Simulation summary

## RuO(CH2CHCHCH2)* → Ru(CH2CHCHCH2)* + O* on Ru(0001)
r2SCAN+rVV10//rev-vdW-DF2 results
remark: the same calculation in rev-vdW-DF2 missed its lab check
activation barrier from the adsorbed reactant: 0.28 eV